First-principles data

r2SCAN+rVV10 run on amorphous SiO2 of low density, one H2O molecule, at one cell's lowest site, centred 3.02 Å from the nearest atom of the undisturbed glass, closest contact H to O 2.21 Å, at rest (remark: the glass is a bond-switching model) finished: net AIM charge on the molecule = 0.00 e, maximum intramolecular bond length d_max = 0.969 Å, largest atomic displacement u_max (glass atoms only) = 0.11 Å, glass-network distortion energy ΔE_dist = 0.03 eV